{"formula": "Ta2TiO6 (tantalum titanium oxide)", "sg": "No. 136", "xc": "MACE-MPA-0 (machine-learned potential)", "ΔHf [eV per atom]": -2.94}
{"formula": "Nb5Au2", "sg": "I4/mmm", "case": "neutral Nb-on-Au antisite, 35-atom cell", "xc": "v2-sregTM", "mean density of states in a window of roughly ±0.4 eV centred on EF [states/eV per atom]": 0.935}